Calculated properties

Within r2SCAN meta-GGA, an O vacancy holding two H (charge +2) in amorphous oxide with a metal composition of In:Ga:Zn = 2:1:2 (remark: not checked against measurements; a learned potential made the glass; with the core hole its sign may differ; some sites aren't minima in HSE06; some sites include a lasting rearrangement of the glass) is found to have a 1σ spread of the initial-state O 1s core-level shift over 7 defect sites, each averaged over O within 4 Å of the defect excluding hydroxyl O, referenced to the same atoms without the defect of 0.07 eV.
Within r²SCAN ΔSCF, an In atom (with a share of the trapped electrons; neighbours O at 2.12, 2.19, 2.19, 2.32 and 2.34 Å; nearest metal In at 2.87 Å; 2.07 Å from the defect) at an O vacancy holding one H (charge -1; as H on metal; the missing O was bonded to 3 In; nearest metals In at 1.8 Å, In at 2.1 Å, In at 2.7 Å, In at 3.5 Å and In at 3.6 Å) in amorphous In-Zn-O with In:Zn = 2:1 (remark: not checked against measurements; a learned potential made the glass; it may ionize in a larger cell; metals trap two of the electrons, and in HSE06 such forms are almost never as stable as charge +1; without the cell's charged background, about 0.2 eV higher per unit of positive charge) is found to have an In 3d core-level binding energy shift relative to the In average in the defect-free film of -0.70 eV.
The band of the symmetric N-H stretch of NH2 bonded to Mo and N (one mode per cell) at the reacting site after the step N2H4 → NHNH2* + H* (N2H4 dissociates at a bond to H) on bare (110)-oriented Mo (in-plane cell area of 1.1 nm²) was studied in DFT (PBEsol) (remark: such values missed their lab check in r2SCAN+rVV10; the product may have lower forms), where its harmonic frequency equals 3252 cm-1.
Within ωB97M-V/SMD//B3LYP-D4 with 12 explicit outer waters, the aqueous equilibrium [TeO(OH)2(H2O)2] + H3PO4 ⇌ [Te(H2PO4)(OH)3(H2O)] + H2O (ligand, in any protonation state: phosphate) (remark: not checked against measurements, and ωB97M-V/SMD's mean absolute error on binding constants is 2.5 log units) is found to have a log_10 K (25 °C) of 0.2 and a standard Gibbs free energy of reaction at 25 °C of -1.1 kJ/mol.
the gas-phase reaction [Zn(Me-amd)2]2 → 2 Zn(Me-amd)2 (Me-amd: N,N'-dimethylacetamidinato) was studied in a collision-limit estimate on PBE0-D3(BJ) (remark: not checked against measurements), where its log10 of the upper-bound first-order rate constant (s⁻¹) in the high-pressure limit at 200 °C equals 6.2, its log10 of the upper-bound first-order rate constant (s⁻¹) in the high-pressure limit at 300 °C equals 8.7 and its log10 of the upper-bound first-order rate constant (s⁻¹) in the high-pressure limit at 400 °C equals 10.4.
Ti on Sb's site in BiSbTe3 (space group P2/m) (an ordered alloy) was studied in HSE06 hybrid DFT, where its minimum Ti–Te interatomic distance in charge state +1 equals 2.78 Å, its off-center displacement of Ti (charge state +1) equals 0.20 Å, its minimum Ti–Te interatomic distance in charge state 0 equals 2.87 Å and its off-center displacement of Ti (charge state 0) equals 0.19 Å.
An Al atom (bonded to C and 2 Cl, and to 3 O of the surface) of intact adsorbed AlMeCl2 on bare α-Al2O3(0001) (coverage 0.73 per nm²) was studied in HSE06 ΔSCF on r²SCAN+rVV10 geometries (remark: not checked against measurements), where its core-level Al 2p3/2 binding-energy shift (relative to Al bonded to C and 2 Cl in gaseous AlMeCl2) equals -1.26 eV.
a bilayer of GaSe-type GaInS2 (S-Ga-In-S from the bottom) on GaSe-type GaInS2 (S-In-Ga-S from the bottom) in AbbA BaaB stacking (sites lettered from the bottom, anions in capitals) was studied in HSE06 on r²SCAN+rVV10 geometries (remark: not checked against measurements), where its calculated band gap equals 2.52 eV.
Calcium impurity atoms dissolved in hexagonal MoP (space group P-6m2) (chemical-potential range limited by precipitation of the pure elements or by vacancies forming spontaneously, without other compounds as competing phases) was studied in RPBE on r²SCAN geometries (remark: the same calculation in r2SCAN missed its lab check; this route is in doubt), where its equilibrium activation energy Q for diffusion via Mo vacancies in the Mo-rich limit, measured from its lowest-energy site equals 5.56 eV and its equilibrium E_a for Mo-vacancy-assisted diffusion from the ground-state site, P-rich equals 4.31 eV.
Ru(tmm)(CO)3 adsorbed on Ru(10-15) precovered with 2.4 tmm per nm² (1.69 nm² cell, tmm: trimethylenemethane) was studied in rev-vdW-DF2 (remark: this method missed its lab check on clean surfaces; a ligand is bound by another atom than usual; it may split as it lands), where its adsorption energy difference from the bare surface (positive if weaker) equals 1.49 eV.
a Si vacancy with added 2 H near the interface of Si4O5N2 on Si(001) (1.0 Å into the Si from interface 1) was studied in HSE06 hybrid DFT (remark: one site in one model; this method missed its lab check), where its Fermi contact coupling of 29Si at the atom carrying the most spin, charge state +1 equals -288.9 MHz.
Within binary-encounter-Bethe (BEB) theory on G0W0 levels//ωB97X-D3(BJ), gaseous MoF(NH2) (name: amidofluoromolybdenum) (remark: not checked against measurements) is found to have a total electron-impact ionization cross section at 70 eV of 9.93 Å², a total electron-impact ionization cross section at 100 eV of 9.83 Å², a total electron-impact ionization cross section at 200 eV of 8.10 Å², a total electron-impact ionization cross section at 500 eV of 4.93 Å² and a total electron-impact ionization cross section at 1000 eV of 3.03 Å².
SiH(NMe2)3 adsorbed on hydroxylated bixbyite In2O3(111), with 3.4 bridging OH per nm² (coverage 0.56 per nm², reacted: split into SiC4H12N2 (on O) and C2H7N (unbound), 1 Si-H and 1 Si-N bonds opened and 1 N-H bond formed) was studied in rev-vdW-DF2//r²SCAN+rVV10 (remark: not checked against measurements; electrons probably enter the slab's conduction band, so it's sensitive to the cell and method; other products may be lower), where its reactive adsorption energy relative to the gas-phase molecule (negative = exothermic) equals -2.32 eV.
inward diffusion of P at the W(110) surface (1.8 P atoms/nm², from its most stable site on the surface to that 2.15 to 4.3 Å deep) was studied in RPBE + harmonic transition-state theory on rescaled rev-vdW-DF2 geometries and vibrations (remark: not checked against measurements; the saddle leads to a state with a displaced host atom), where its log10 of the rate coefficient in 1/s at 200 °C equals -76.8, its log10 of the rate coefficient in 1/s at 300 °C equals -61.3 and its log10 of the rate coefficient in 1/s at 400 °C equals -50.4.
a shorted capacitor of polar (Pca21) Hf0.5Zr0.5O2 (001) between N-ended TiN(111) electrodes (8 cation planes thick, ordered alloy, rock-salt TiN strained to fit the film, abrupt single-domain model, polarization counted from cubic fluorite, with 1 O removed for each outermost cation at its top interface, polarized away from the top interface) was studied in TASK on r²SCAN+rVV10 geometries (remark: not checked against measurements), where its out-of-plane internal field E_int in the film (positive if parallel to the polarization) equals 13.2 MV/cm.
one excess Y atom in hydrogenated a-Si with 10% H (most stable site in each amorphous cell, cell-averaged) was studied in HSE06 on r²SCAN geometries (remark: not checked against measurements; a learned potential made the glass; charge or spin leaves the guest in some cells), where its (3+/2+) charge transition level above the VBM equals 0.12 eV and its (2+/+) charge transition level above the VBM equals 0.48 eV.